DFT results

AlN:O in the held-flat layered hexagonal structure, O on 6.25% of anion sites, compensating cation vacancies on 2.08% of cation sites, clamped to the wurtzite phase's (0001) plane at +1% biaxial strain, Al47N45O3 cell; HSE06 on r²SCAN+rVV10 geometries (remark: this method missed its lab check); calculated band gap (counting any defect levels): 4.98 eV
P21/c HfO₂ with 12.5% La on the cation sublattice, 3.12% compensating vacancies on the O sublattice and sequential dopant filling of adjacent (010) cation planes (indexed in the polar cell), Hf₂₈La₄O₆₂ supercell, zero stress; HSE06 on r²SCAN+rVV10 geometries (remark: not checked against measurements); calculated band gap (counting any defect levels): 4.93 eV
AgAlP₂Se₆ monolayer, CuInP₂S₆ structure type, polar-start relaxation, P pointing up; r2SCAN (remark: not checked against measurements; it has no polar well); calculated band gap: 1.86 eV
polar orthorhombic (Pca21) ZrO₂ with N on 1.56% of the anion sites and Cl on 1.56% of the anion sites, stress: 0, cell: Zr₃₂O₆₂NCl, polarization switching: homogeneous, path: via tetragonal; HSE06 on r²SCAN+rVV10 geometries; calculated band gap (at the transition state): 5.21 eV
antipolar Pbca-HfO₂ with 6.25% of the host cations replaced by lanthanum and 1.56% of the oxygen sites left vacant to compensate, in-plane cell vectors of the polar phase's (001) plane scaled by -1% biaxial strain, own orientation of lowest energy, one special quasi-random Hf₃₀La₂O₆₃ cell; HSE06 on r²SCAN+rVV10 geometries (remark: not checked against measurements); calculated band gap (counting any defect levels): 5.17 eV
layered hexagonal (held flat) AlN with Mg on 16.7% of the cation sites and Hf on 16.7% of the cation sites, clamped to the wurtzite phase's (0001) plane at -3% biaxial strain, one quasi-random Al32Mg8Hf8N48 cell; PBEsol (remark: the same calculation in HSE06 missed its lab check); calculated band gap (counting any defect levels): 1.24 eV
ZrO₂:(Ca,Nb) in the polar Pca2₁ phase, on 3.12% and 6.25% of cation sites respectively, zero external stress, single Zr₂₉Nb₂CaO₆₄ SQS cell, concerted ferroelectric switching via tetragonal geometry; HSE06 on r²SCAN+rVV10 geometries; calculated band gap (at the transition state): 4.84 eV
Ho-doped tetragonal (P42/nmc) ZrO₂ with Ho on 6.25% of cation sites and compensating vacancies on 1.56% of O sites, 0 GPa, Zr₃₀Ho₂O₆₃ quasirandom supercell, single configuration; PBEsol (remark: not checked against measurements; 4f levels left out); calculated band gap (counting any defect levels): 3.94 eV
polar orthorhombic (Pca21) ZrO2 with Ba on 6.25% of the cation sites and compensating vacancies on 3.12% of the O sites, clamped to the polar phase's (111) plane at -2% biaxial strain, in its own lowest orientation, one quasi-random Zr30Ba2O62 cell; r2SCAN (remark: not checked against measurements); calculated band gap (counting any defect levels): 4.22 eV
perovskite BaZrO3 with 1 Zn for Zr and 1 O vacancy in 8 formula units, lowest arrangement found, stress-free, space group Cm; HSE06 on r²SCAN+rVV10 geometries (remark: not checked against measurements; its symmetry isn't settled); calculated band gap: 3.75 eV
perovskite BaTiO₃ with 1 Bi and 1 K co-substituted on the Ba site in 8 formula units, lowest-energy configuration in the search, zero-stress geometry, symmetry Cm; DD-PBE0 on r²SCAN+rVV10 geometries (remark: not checked against measurements; functionals give different space groups); calculated band gap: 3.33 eV
BaTiO₃ in the perovskite structure with 3 Y and 3 Al substituting for Ba and Ti, respectively, per 8 f.u., single stress-free SQS cell, P1; DD-PBE0 on r²SCAN+rVV10 geometries (remark: not checked against measurements); calculated band gap: 3.79 eV
wurtzite AlN with Mg on 8.33% of the cation sites and Ge on 8.33% of the cation sites, stress-free, one quasi-random Al40Mg4Ge4N48 cell; HSE06 on r²SCAN+rVV10 geometries (remark: this method missed its lab check); calculated band gap (counting any defect levels): 4.41 eV
Al₀.₇₅Sc₀.₂₅N:Ca,O (layered hexagonal, planarity enforced, Ca = 2.08% of cations, O = 2.08% of anions), 0 GPa, Al₃₅Sc₁₂CaN₄₇O quasirandom supercell, single configuration; HSE06 on r²SCAN+rVV10 geometries (remark: this method missed its lab check); calculated band gap (counting any defect levels): 3.04 eV
Sn-doped tetragonal ZrO₂ (P42/nmc) with 6.25% of the cation sites substituted, in-plane cell vectors of the polar phase's (001) plane scaled by -2% biaxial strain, own orientation of lowest energy, one special quasi-random Zr₃₀Sn₂O₆₄ cell; LDA (remark: not checked against measurements); calculated band gap (counting any defect levels): 3.88 eV
α-PbO₂-type TiO₂ supercell of 16 formula units with 1 Ti replaced by Zn and another 2 by Sb, minimum-energy configuration among those examined, symmetry C2, at zero applied stress; HSE06 on r²SCAN+rVV10 geometries (remark: not checked against measurements; the α-PbO2-type cell's phonons weren't tested); calculated band gap: 3.92 eV